DFT results

compound	system	theory	remark	initial-state O 1s binding-energy shift (relative to its element's mean in the defect-free film) [eV]	initial-state O 1s binding-energy shift (relative to the same atom without the defect) [eV]
amorphous InGaZnO4 (cooled at 3 K/ps)	O atom (bonded to 2 In and 1 Zn; 1.82 Å from the defect) at interstitial H (charge -1; as a hydroxyl; nearest metals In at 2.5 Å, In at 2.5 Å, In at 2.7 Å, Zn at 2.8 Å and Zn at 2.8 Å)	r2SCAN meta-GGA	not checked against measurements; a learned potential made the glass; it may ionize in a larger cell; metals trap two of the electrons, and in HSE06 such forms are almost never as stable as charge +1; includes a lasting rearrangement of the glass; without the cell's charged background, about 0.2 eV higher per unit of positive charge; with the core hole its sign may differ	-0.38	0.37